1. α-Ga2O3 (R-3c) with a 6.25% Nb fraction on the Ga sublattice (2.6×10²¹ cm⁻³), periodic array of neutral dopants, at the undoped r2SCAN lattice, site symmetry 3: DFT-r2SCAN (remark: not checked against measurements) avg. NN bond length at the Nb atom 2.102 Å, shortest nearest-neighbour bond length at the niobium atom 2.059 Å, longest bond distance from Nb to its first coordination shell 2.144 Å, Nb displacement from the substitutional site 0.01 Å, total spin moment per impurity 1.93 μB, average first-nearest-neighbor (1NN) distance at the host site prior to substitution 1.999 Å